* β-Si3N4(0001) surface with 6.0 NH2/nm² and 6.0 NH/nm², one impact of a neutral 50 eV Ar atom, incident along the normal, aimed at a point 0.1 Å from the highest Si atom, on a line that passes 0.52 Å from H 0.9 Å above the top and 0.98 Å from N at the top, slab at 0 K: r²SCAN molecular dynamics (remark: one trajectory, not a mean) final kinetic energy E_k of the atoms left behind after a 292 fs simulation 10.76 eV, rise in the system's potential energy when the run ends at 292 fs 15.81 eV, total energy absorbed by the damping that represents the bulk at the final time of 292 fs 20.84 eV